DFT results

| formula | symmetry | system | method | remark | result |
|---|---|---|---|---|---|
| Sr$_3$Pt$_4$Zn$_4$ | I-42m, no. 121 | neutral Pt interstitial ($\mathrm{Pt_{i}}$), 33-atom host supercell | r2SCAN | - | DOS near E$_F$ (about ±0.4 eV) 0.322 states/eV per atom |
| WMo | Fd-3m, no. 227 | (111) surface plane, 14.5 Å thick layer | LDA | doubtful: it includes the strain energy of another functional's geometry | E$_{surf}$ 3.98 J m⁻² |